| crystal | space group | method | result |
|---|---|---|---|
| CsCuAu2S2 (cesium copper gold sulfide) | C2/m, No. 12 | HSE06 hybrid DFT | calculated VBM–CBM gap 2.07 eV |
| ordered TlI0.5Br0.5 | P4/mmm, No. 123 | r2SCAN+rVV10 | volumetric mass density 7.60 g/cm^3; ΔE vs. competing phases 10 meV per atom; cohesion energy 2.74 eV/atom |
| ordered ZnTe0.8S0.2 | I-4m2, No. 119 | r2SCAN meta-GGA | clamped-ion permittivity ε_∞ computed with the r2SCAN functional 7.45 |
| Cl2LiMg2N | P-3m1, No. 164 | r2SCAN meta-GGA | bulk modulus K 70 GPa |